Computed values

V2Li7O6F3 (space group C2/m) by r2SCAN+U → K_0 101 GPa
GaInAs2 (space group I-42d) by r2SCAN+rVV10 → K_0 67 GPa
Ga5InZn2Li2As8 (space group Pmm2) by DFT (PBEsol) → K_0 64 GPa
antiperovskite SnCo3C (space group Pm-3m) by r2SCAN meta-GGA → K_0 220 GPa
Bi2Ba2CsO7 (space group I4/mmm) by DFT (PBEsol) → K_0 95 GPa
SnPt2CuO7 (space group P-1) by r2SCAN+U → K_0 177 GPa
SrKP (space group P4/nmm) by r2SCAN+rVV10 → K_0 21 GPa
BC2P (space group I-42d) by r2SCAN meta-GGA → K_0 283 GPa
Ga2LiNaTe4 (space group I-4) by r2SCAN+rVV10 → K_0 28 GPa
Cu2La2O5 (space group Pbam) by r2SCAN+U → K_0 146 GPa
Be2Au (space group I4/mmm) by DFT (PBEsol) → K_0 157 GPa
BeLaB3O7 (space group Pc) by r2SCAN meta-GGA → K_0 178 GPa
Ni4SiO7 (space group P63) by r2SCAN+U → K_0 164 GPa
Sc4Hf2Tc3Al3 (space group P-3m1) by r2SCAN meta-GGA → K_0 131 GPa
GaBe8Co (space group R-3m) by r2SCAN meta-GGA → K_0 118 GPa
ScHf3N4 (space group R-3m) by DFT-LDA → K_0 281 GPa
Bi3Co2NbO9 (space group P21/c) by r2SCAN+U → K_0 122 GPa
Ti8O5N3F8 (space group P4/mmm) by DFT (PBEsol) → K_0 211 GPa
IrOs2Te6 (space group Pnma) by r2SCAN meta-GGA → K_0 117 GPa
RuFeCs4O6 (space group Amm2) by r2SCAN+U → K_0 32 GPa
Re4CaB4 (space group P42/n) by r2SCAN meta-GGA → K_0 258 GPa
CrHf2C3 (space group P63/mmc) by r2SCAN meta-GGA → K_0 235 GPa
IrP2 (space group P21/c) by r2SCAN meta-GGA → K_0 208 GPa
TiYSbO6 (space group Pna21) by r2SCAN meta-GGA → K_0 183 GPa